Computed values

Calculations on Cu dissolved in Rh (Fm-3m, No. 225) with r2SCAN (remark: this method missed its lab check on differences between solutes) yield an equilibrium activation energy of diffusion by vacancies, from its most stable site of 3.46 eV.